First-principles data

[CCSD(T)//PBE0-D3(BJ)] the gas-phase reaction P(iBu)3 → PH(iBu)2 + Me2C=CH2 (remark: not checked against measurements): reaction enthalpy ΔHr at T = 298 K = 95.5 kJ/mol
[rev-vdW-DF2//r²SCAN+rVV10] HCl-treated amorphous InGaZnO4 (bare before treatment, 1.7 HCl/nm² adsorbed), reaction HCl(g) → HCl(surface, split or whole), 1.16 nm² surface cell (remark: not checked against measurements; a rebuilt layer, which a real surface needn't reach; one patch of a glass that a learned potential made): avg. reaction energy, zero to current coverage = -2.10 eV, ΔEr averaged over the coverage interval starting at 0.9 nm⁻² and ending at this coverage = -1.91 eV
[PBE0-D3(BJ) on r²SCAN+rVV10 geometries] 7 at.% F-doped silica glass (SiOF) modeled as Si36F8O68, reaction Si-F + NH3 → Si-NH2 + HF of one molecule with one Si-F bond, minimum from a search over such bonds (remark: the same calculation in r2SCAN+rVV10 missed its lab check on reaction energies; the glass is a bond-switching model): energy change on reaction (starting from the free gas and the empty glass, by-product lost to the gas phase, negative if energetically favoured) = 0.59 eV
[scalar-relativistic r²SCAN] F + Fe system (two neutral atoms in free space), sign convention: + for a positive Fe end, state: lowest found: electric dipole moment μ(r = 1.5 Å) = 2.08 D